We ran HSE06 on tetragonal HfSrO3 (No. 127) and found that its calculated band-gap energy is 4.8 eV. In the lab, HfSrO3 (cubic perovskite, Pm-3m) shows a band gap of 6.1 eV.

When trigonal Ge2BiInTe5 (No. 156) is calculated with rMGGAC, the density of electronic states g(E) within roughly 0.4 eV on either side of the Fermi level is 0.240 states/eV per atom.

When the (001) surface of CoAl12 (Im-3) (3.7 Å film) is calculated with r2SCAN, the mean NN distance is 2.610 Å, the extent of the slab's atomic coordinates along the surface normal is 2.787 Å and the shortest interatomic contact is 2.541 Å.

When the point defect Ga_Cu (site 2 of 2) in famatinite Cu3SbS4 (No. 121) (1 out of 12) is calculated with HSE06, the density of electronic states g(E) within roughly 0.4 eV on either side of the Fermi level is 0.228 states/eV per atom.

When the trirutile WNbLiO6 (100) surface (film 4.7 angstroms in thickness) is calculated with HSE06, the ionization potential is 8.9 eV.

When a (110) film of CrAl (about 11 Å thick, with In for the outermost Al) is calculated with r2SCAN (remark: doubtful), the net magnetic moment μ is 0.2 μB per atom.

We ran EAM (force field) on tetragonal Mo4Ta5 (No. 139) and found that its lowest zone-center optical phonon frequency (negative if imaginary) is 73.06 cm-1.

When the tetragonal Sn4GeSe5 (100) surface (No. 79) (film 13.9 angstroms in thickness) is calculated with HSE06, the ionization potential is 4.4 eV.